When the (11-20) surface plane of zinc silicon phosphide (ZnSiP2) (space group P3m1, trigonal) (7.5 Å film) is calculated with DFT (PBEsol), the average nearest-neighbour interatomic distance is 2.226 Å, the separation of the film's two opposite outermost atomic planes is 6.554 Å and the minimum nearest-neighbour distance is 2.131 Å.